When ScNbNi<sub>2</sub>Sn<sub>2</sub> (space group R3m) is calculated with r2SCAN meta-GGA, the electronic contribution to the dielectric constant from r2SCAN is 20.78. When Ge2As2Te5 (space group P-3m1) is calculated with r2SCAN meta-GGA, the electronic contribution to the dielectric constant from r2SCAN is 68.16. Experiment gives ZnInGaO4 (phase not stated) an electronic permittivity of 3.6. When ZnInGaO4 (space group R3m) is calculated with r2SCAN meta-GGA, the electronic contribution to the dielectric constant from r2SCAN is 4.08. When Au<sub>2</sub>SiTeS<sub>2</sub> (space group Fmmm) is calculated with r2SCAN meta-GGA, the electronic contribution to the dielectric constant from r2SCAN is 5.58. When HfZr<sub>3</sub>O<sub>8</sub> (space group P1) is calculated with r2SCAN meta-GGA, the electronic contribution to the dielectric constant from r2SCAN is 4.96. When Sr<sub>6</sub>HoSc(BO<sub>3</sub>)<sub>6</sub> (space group R-3) is calculated with r2SCAN meta-GGA, the electronic contribution to the dielectric constant from r2SCAN is 3.09. When NaBa<sub>4</sub>Al<sub>2</sub>B<sub>8</sub>O<sub>18</sub>Br<sub>3</sub> (space group P4<sub>2</sub>nm) is calculated with r2SCAN meta-GGA, the electronic contribution to the dielectric constant from r2SCAN is 2.90. When α-strontium metatantalate is calculated with r2SCAN meta-GGA, the electronic contribution to the dielectric constant from r2SCAN is 4.46. When TiSn<sub>4</sub>O<sub>10</sub> (space group P-1) is calculated with r2SCAN meta-GGA, the electronic contribution to the dielectric constant from r2SCAN is 4.54. We ran r2SCAN meta-GGA on SrTa2Sb2O9 (space group Fmm2) and found that its electronic contribution to the dielectric constant from r2SCAN is 4.83. When Ga<sub>3</sub>AlSb<sub>4</sub> (space group P-43m) is calculated with r2SCAN meta-GGA, the electronic contribution to the dielectric constant from r2SCAN is 13.64. When Na<sub>3</sub>InS<sub>3</sub> (space group C2/c) is calculated with r2SCAN meta-GGA, the electronic contribution to the dielectric constant from r2SCAN is 3.67. We ran r2SCAN meta-GGA on NaSrHfSbO<sub>6</sub> (space group F-43m) and found that its electronic contribution to the dielectric constant from r2SCAN is 3.73. When Ag<sub>2</sub>ZnGeTe<sub>4</sub> (space group I-4) is calculated with r2SCAN meta-GGA, the electronic contribution to the dielectric constant from r2SCAN is 11.82. We ran r2SCAN meta-GGA on ZnAlON (space group Pmc2<sub>1</sub>) and found that its electronic contribution to the dielectric constant from r2SCAN is 4.16. We ran r2SCAN meta-GGA on SbAs3Te6 (space group Cm) and found that its electronic contribution to the dielectric constant from r2SCAN is 30.91.